Simulation summary

r2SCAN predicts that NbVO₅ in Cm, #8 has a magnetization M of 0.00 μB/atom.

r2SCAN gives Na3BO3 in Pmmn a magnetization M of 0.00 μB/atom.